Computed values

We ran r2SCANh on monoclinic Mg₄Ti₅SiO₁₆ (Cm) and found that its cell volume per atom is 11 A^3/atom. We ran the study of a defect in HSE06 (with r2SCAN's lattice and size correction) on a Ga-for-Cd substitution in monoclinic Mg₅CdS₆ (C2/m) and found that its HSE06 donor charge transition level below the conduction band minimum is 0.96 eV, its HSE06 defect acceptor level above the VBM is 2.12 eV and its HSE06-calculated depth ΔE of the deepest defect level from the closer of Ec and Ev is 0.96 eV. When the (001) surface of Mn4Fe3Al (Immm) is calculated with RPBE, the RPBE ΔE_ads(*H) is -0.605 eV. When rhombohedral Sc₇Hf₂₈PN₃₅ (R3) (spin-restricted) is calculated with r²SCAN, the volumetric mass density is 11.62 g cm⁻³, the cohesive energy is 7.18 eV atom⁻¹ and the electronic density of states at the Fermi level N(EF) is 0.262 per eV per atom.